A surface Si atom (bonded to H and 2 Si, and to Zn of the adsorbate; 0.1 Å above the adsorbate-free surface's top heavy atom) beside reacted ZnMe2 (split into CH3Zn (on Si) and CH3 (on Si)) on hydrogen-passivated Si(100)-2×1 surface with a single H on every dimer atom (at a coverage of 0.85/nm²) was studied in PBEsol ΔSCF on r2SCAN+rVV10 geometries (remark: its lab check passed, but had no case like this; other products may be lower), where its core-level Si 2p3/2 binding energy (from the vacuum level of the adsorbate-free surface, calibrated to one measured line) equals 103.95 eV and its core-level Si 2p3/2 binding-energy shift (relative to the substrate's own line) equals -0.04 eV.
A Si atom (in ClSi; bonded to Cl, and to 3 Co of the surface) of reacted Si2Cl6 (split into Cl3Si2 (on Co) and 3 × Cl (on Co)) on bare Co(0001) (coverage 1.19 per nm²) was studied in RPBE ΔSCF on r2SCAN+rVV10 geometries (remark: its lab check passed, but had no case like this; other products may be lower), where its core-level Si 2p3/2 binding energy (from the Fermi level, calibrated to one measured line) equals 99.97 eV.
Within HSE06 ΔSCF on r2SCAN+rVV10 geometries, a Si atom (in C3H10NSi; bonded to N and 3 C) of reacted SiMe3(NHSiMe3) (split into C3H9Si (on O) and C3H10NSi (on Hf)) on clean (-111) face of HfO2 in the monoclinic phase (at a coverage of 0.76/nm²) (remark: its lab check passed, but had no case like this; other products may be lower) is found to have a core-level Si 2p3/2 binding energy (from the vacuum level of the adsorbate-free surface, calibrated to one measured line) of 105.16 eV.
A surface Si atom (bonded to 4 Co and 2 Si, and to Ta of the adsorbate; 1.5 Å below the adsorbate-free surface's top heavy atom) beside reacted TaCl5 (split into Cl3Ta (on Co and Si), Cl (on Si) and Cl (on Co and Si)) on bare CoSi2(111), ending in a Si-Co-Si trilayer (coverage 0.91 per nm²) was studied in PBEsol ΔSCF on r2SCAN+rVV10 geometries (remark: its lab check passed, but had no case like this; other products may be lower), where its core-level Si 2p3/2 binding energy (from the Fermi level, calibrated to one measured line) equals 99.47 eV and its core-level Si 2p3/2 binding-energy shift (relative to the substrate's own line) equals -0.11 eV.
Within PBEsol ΔSCF on r2SCAN+rVV10 geometries, a Si atom (in C6H14NSi; bonded to N, and to 3 Rh of the surface) of reacted SiH3(NiPr2) (split into C6H14NSi (on Rh) and 3 × H (on Rh)) on bare Rh(111) (coverage 1.01 per nm²) (remark: its lab check passed, but had no case like this; other products may be lower) is found to have a core-level Si 2p3/2 binding energy (from the Fermi level, calibrated to one measured line) of 99.45 eV.
Within r2SCAN ΔSCF on r2SCAN+rVV10 geometries, a Si atom (in C2H6Si; bonded to 2 C, and to 2 O of the surface) of the adsorbed product of the step O-H* + O-SiMe2(NMe2)* → (O)2SiMe2* + HNMe2 (earlier: SiMe2(NMe2)2 binds at O-H and loses NMe2 as HNMe2) on amorphous InGaZnO4 with 6.9 OH per nm² (coverage 0.86 per nm²) (remark: its lab check passed, but had no case like this; one small patch, and a learned potential made the glass; the surface is metastable, as it has a lower form; the product may have lower forms) is found to have a core-level Si 2p3/2 binding energy (from the vacuum level of the adsorbate-free surface, calibrated to one measured line) of 105.56 eV.
A Si atom (in C6H14NSi; bonded to N and 2 C, and to O of the surface) of the adsorbed product of the step O-H* + SiMe3(NC4H8) → O-SiMe2(NC4H8)* + CH4 on amorphous SiO2 surface with OH at an areal density of 4.1 nm⁻² (at a coverage of 0.69/nm²) was studied in PBEsol ΔSCF on r2SCAN+rVV10 geometries (remark: its lab check passed, but had no case like this; one small patch, and a learned potential made the glass; the surface is metastable, as it has a lower form; the product may have lower forms), where its core-level Si 2p3/2 binding energy (from the vacuum level of the adsorbate-free surface, calibrated to one measured line) equals 106.93 eV and its core-level Si 2p3/2 binding-energy shift (relative to the substrate's own line) equals -1.65 eV.
A Si atom (bonded to H and 3 Cl) of intact adsorbed SiHCl3 on bare Ru(0001) (coverage 0.99 per nm²) was studied in RPBE ΔSCF on r2SCAN+rVV10 geometries (remark: its lab check passed, but had no case like this; at best metastable, as a reacted form is lower), where its core-level Si 2p3/2 binding energy (from the Fermi level, calibrated to one measured line) equals 102.79 eV.